(11-20) trigonal SrNi2F6 surface [No. 162], film 7.8 angstroms in thickness; SevenNet-0 (machine-learned potential); surface energy 0.62 J m-2
(110) tetragonal Ba5AuAg4 surface [No. 123], film 11.3 angstroms in thickness; r2SCAN+rVV10; surface energy 0.59 J m-2
MgNb2Rh3 [P4/mmm], (110) surface, 4.1 Å film; BEEF-vdW (remark: doubtful: it includes the strain energy of another functional's geometry); surface energy 1.93 J m-2
Ba3Pd2Ge4 [C2/m], (110) surface, 7.9 Å film; r2SCAN meta-GGA; surface energy 0.75 J m-2
(100) tetragonal Sr2Sc2Bi2S surface [No. 139], film 4.9 angstroms in thickness; GGA-PBEsol; surface energy 0.67 J m-2
(100) tetragonal RuAl8 surface [No. 139], film 12.6 angstroms in thickness; HSE06 hybrid DFT (remark: doubtful: it includes the strain energy of another functional's geometry); surface energy 1.02 J m-2
(100) orthorhombic TiMo6 surface [No. 69], film 4.7 angstroms in thickness; HSE06 hybrid DFT (remark: doubtful: it includes the strain energy of another functional's geometry); surface energy 3.34 J m-2
(101) tetragonal Rb2ZrCl4Br2 surface [No. 87], film 17.9 angstroms in thickness; HSE06 hybrid DFT; surface energy 0.05 J m-2
(10-10) trigonal FrRb2Br3 surface [No. 164], film 17.1 angstroms in thickness; PET-MAD-S 1.6 (machine-learned potential); surface energy 0.27 J m-2
(010) monoclinic NaMoO3F surface [No. 11], film 7.4 angstroms in thickness; MS2 (remark: doubtful: it includes the strain energy of another functional's geometry); surface energy 0.36 J m-2
Sb4Se3Te3 [Immm], (010) surface, 9.1 Å film; GGA-PBEsol; surface energy 0.22 J m-2
Zr4AgZn [P4/mmm], (101) surface, 9.4 Å film; r2SCAN meta-GGA; surface energy 1.89 J m-2